DFT results

| Crystal | Space group | System | Functional | Remark | Result |
|---|---|---|---|---|---|
| MgGeO3 | Pbca | Sb atom occupying a Ge lattice site, Wyckoff 8c, x = 0.04, y = 0.73, z = 0.65 | r²SCAN with HSE06 band edges | - | E(+/0) - E_VBM 3.41 eV; E_CBM - E(+/0) 1.58 eV; E(0/-) - E_VBM 3.85 eV; E_CBM - E(0/-) 1.14 eV |
| YSi3N5 | P212121 | N on the Si site, Wyckoff site 4a, x = 0.03, y = 0.66, z = 0.84 | DD-RSH-CAM | further charges may be stable | E(+/0) - E_VBM 2.54 eV; E_CBM - E(+/0) 3.36 eV; E(0/-) - E_VBM 3.57 eV; E_CBM - E(0/-) 2.33 eV |
| Sr2GaTaO6 | I4/m | Ho atom occupying a Sr lattice site | r²SCAN with HSE06 band edges | further charges may be stable; 4f levels left out | E(+/0) - E_VBM 4.68 eV; E_CBM - E(+/0) 0.98 eV |
| bixbyite Y2O3 | - | complex formed by a N atom occupying an O lattice site and a F atom occupying an O lattice site | DFT-r2SCAN | - | E(3+/+) - E_VBM 0.63 eV; E(+/0) - E_VBM 1.39 eV; E(0/2-) - E_VBM 4.58 eV |
| rhombohedral LaAlO3 | R-3c | Mg on La's site | DD-RSH-CAM | further charges may be stable | E(+/-) - E_VBM 1.45 eV; E_CBM - E(+/-) 5.02 eV |
| CuSCN | P63mc | O on N's site | DFT-HSE06 | - | E(+/0) - E_VBM 0.76 eV; E_CBM - E(+/0) 2.44 eV; E(0/-) - E_VBM 1.65 eV; E_CBM - E(0/-) 1.54 eV |
| Na3As | P63/mmc | Mg atom occupying a Na lattice site, 2b (0, 0, 0.25) | r²SCAN with HSE06 band edges | - | E(+/0) - E_VBM 0.73 eV; E_CBM - E(+/0) 0.01 eV |
| In2Se3 | Cc | F atom occupying a Se lattice site, Wyckoff site 4a, x = 0.12, y = 0.42, z = 0.35 | DD-RSH-CAM | further charges may be stable | E(+/-) - E_VBM 1.68 eV; E_CBM - E(+/-) 0.14 eV |
| Ba2Y2O5 | C2/m | La on Ba's site | DFT-HSE06 | - | E(+/0) - E_VBM 4.31 eV; E_CBM - E(+/0) 0.04 eV |
| MgSn(BO3)2 | R-3 | Al on Sn's site | r²SCAN with HSE06 band edges | further charges may be stable | E(0/-) - E_VBM 1.78 eV; E_CBM - E(0/-) 4.06 eV |
| LaMg2NbN4 | Pmn21 | Nb on the Mg site | DFT-HSE06 | - | E(0/-) - E_VBM 3.27 eV; E_CBM - E(0/-) 0.23 eV |
| Sc2TeSe2 | Immm | interstitial H | DFT-HSE06 | - | E(+/-) - E_VBM 1.15 eV; E_CBM - E(+/-) 0.19 eV |
| Ga2TeS2 | Cc | Ga monovacancy, Wyckoff site 4a, x = 0, y = 0.07, z = 0 | r²SCAN+rVV10 with HSE06 band edges | further charges may be stable | E(2-/3-) - E_VBM 1.93 eV; E_CBM - E(2-/3-) 0.60 eV |
| Bi10Mo3O24 | C2 | Mo on the Bi site, Wyckoff 4c, x = 0.24, y = 0.48, z = 0.81 | DFT-HSE06 | From another starting structure this defect rearranged the whole cell, so a lower form exists, its energies are upper limits, and its levels may be wrong | E(3+/2+) - E_VBM 2.56 eV; E_CBM - E(3+/2+) 1.26 eV; E(2+/0) - E_VBM 2.74 eV; E_CBM - E(2+/0) 1.08 eV; E(0/-) - E_VBM 3.18 eV; E_CBM - E(0/-) 0.64 eV |
| antifluorite K2PtCl6 | Fm-3m | interstitial Cl | r²SCAN+rVV10 with HSE06 band edges | further charges may be stable | E(+/-) - E_VBM 1.83 eV; E_CBM - E(+/-) 1.24 eV |
| inverse perovskite Sr3GeO | Pnma | N atom occupying an O lattice site | r²SCAN+rVV10 with HSE06 band edges | Its formation energy is below zero at every Fermi level, so either the crystal takes up this defect in bulk, or a competing phase that would limit it isn't listed | E(0/-) - E_VBM 0.01 eV; E_CBM - E(0/-) 0.73 eV |
| ScInO3 | R-3 | In monovacancy | r²SCAN with HSE06 band edges | further charges may be stable | E(2+/+) - E_VBM 1.21 eV; E_CBM - E(2+/+) 3.67 eV; E(2-/3-) - E_VBM 1.90 eV; E_CBM - E(2-/3-) 2.97 eV |
| ordered Hg0.5Zn0.5Te | P-4m2 | Zn monovacancy | DFT-HSE06 | further charges may be stable | E(0/2-) - E_VBM 0.23 eV; E_CBM - E(0/2-) 0.74 eV |
| La3CuSnSe7 | P63 | Sn on the La site | DFT-HSE06 | further charges may be stable | E(+/-) - E_VBM 0.31 eV; E_CBM - E(+/-) 1.87 eV |
| NaVO2F2 | P21 | Mo atom occupying a vanadium lattice site | r²SCAN with HSE06 band edges | further charges may be stable; Its formation energy is below zero at every Fermi level, so either the crystal takes up this defect in bulk, or a competing phase that would limit it isn't listed | E(+/0) - E_VBM 2.70 eV; E_CBM - E(+/0) 1.16 eV |
| Ba2BN2F | Pnma | Ba monovacancy, Wyckoff 4c, x = 0.18, y = 0.25, z = 0.51 | DFT-HSE06 | - | E(+/-) - E_VBM 0.52 eV; E_CBM - E(+/-) 3.17 eV; E(-/2-) - E_VBM 0.67 eV; E_CBM - E(-/2-) 3.02 eV |
| Ba3CaSi2 | Ibam | P on Si's site | r²SCAN with HSE06 band edges | further charges may be stable | E(+/0) - E_VBM 0.34 eV; E_CBM - E(+/0) 0.00 eV |
| BaMgO2 | P4/nmm | interstitial H | DFT-HSE06 | - | E(+/-) - E_VBM 3.13 eV; E_CBM - E(+/-) 1.05 eV |
| diamond cubic Si | Fd-3m | Te on Si's site next to Te on Si's site | DFT-HSE06 | - | E(2+/+) - E_VBM 0.83 eV; E_CBM - E(2+/+) 0.31 eV; E(+/0) - E_VBM 1.06 eV; E_CBM - E(+/0) 0.09 eV |